## monoclinic Ta2O5(100) on rhombohedral RbYS2(10-14)
r²SCAN+rVV10 with HSE06 band edges results
valence offset (film less substrate): -2.60 eV
conduction offset (film less substrate): -1.14 eV

## orthorhombic GdGaO3(001) on tetragonal Si3Ge(112) [diamond structure (110)]
r²SCAN+rVV10 with HSE06 band edges results
remark: 4f levels left out
valence offset (film less substrate): -3.97 eV
conduction offset (film less substrate): 1.03 eV

## P43212 Cu2S(100) on F-43m AlSb(110)
r²SCAN+rVV10 with HSE06 band edges results
valence offset (film less substrate): -0.30 eV
conduction offset (film less substrate): -0.54 eV

## tetragonal AgInS2(110) on cubic AlAs(110)
r²SCAN+rVV10 with HSE06 band edges results
remark: not checked against measurements
valence offset (film less substrate): -0.58 eV
conduction offset (film less substrate): -1.10 eV

## cubic HoNiSb(100) on orthorhombic RuAs2(101)
r²SCAN+rVV10 with HSE06 band edges results
remark: 4f levels left out
valence offset (film less substrate): 0.20 eV
conduction offset (film less substrate): -0.38 eV

## P4/nmm LaCuOSe(100) on I-42m Cu2CdSiTe4(110)
r²SCAN+rVV10 with HSE06 band edges results
valence offset (film less substrate): -0.34 eV
conduction offset (film less substrate): 1.15 eV

## tetragonal Sr3SiO5(101) on cubic InSb(110)
r²SCAN+rVV10 with HSE06 band edges results
valence offset (film less substrate): -2.71 eV
conduction offset (film less substrate): 2.81 eV

## cubic BaZrO3(100) on trigonal TiS2(0001)
r²SCAN+rVV10 with HSE06 band edges results
valence offset (film less substrate): -0.74 eV
conduction offset (film less substrate): 3.33 eV

## tetragonal ZnGeP2(100) on cubic ZnS(100), fit 2
DFT-HSE06 results
remark: not checked against measurements
valence offset (film less substrate): 0.78 eV
conduction offset (film less substrate): -0.76 eV

## monoclinic HfS3(001) on cubic GaSb(110)
r²SCAN+rVV10 with HSE06 band edges results
valence offset (film less substrate): -1.74 eV
conduction offset (film less substrate): -0.42 eV

## hexagonal GaS(0001) on monoclinic HgCdO2(100)
r²SCAN+rVV10 with HSE06 band edges results
valence offset (film less substrate): 0.24 eV
conduction offset (film less substrate): 0.67 eV

## Fm-3m CeO2(111) on Pnnm OsSb2(010)
r²SCAN+rVV10 with HSE06 band edges results
valence offset (film less substrate): -1.81 eV
conduction offset (film less substrate): 0.78 eV

## orthorhombic P(010) on tetragonal PdS(110)
r²SCAN+rVV10 with HSE06 band edges results
valence offset (film less substrate): 0.57 eV
conduction offset (film less substrate): 0.08 eV

## tetragonal Si3Ge(112) [diamond structure (110)] on cubic SiGe(110)
DFT-HSE06 results
remark: not checked against measurements
valence offset (film less substrate): -0.20 eV
conduction offset (film less substrate): -0.38 eV

## monoclinic LaNbO4(22-1) on orthorhombic YCuS2(001)
r²SCAN+rVV10 with HSE06 band edges results
valence offset (film less substrate): -1.88 eV
conduction offset (film less substrate): 0.73 eV

## tetragonal CdSnP2(101) on tetragonal CuInSe2(101), fit 2
DFT-HSE06 results
remark: this method missed its lab check
valence offset (film less substrate): 0.05 eV
conduction offset (film less substrate): 0.52 eV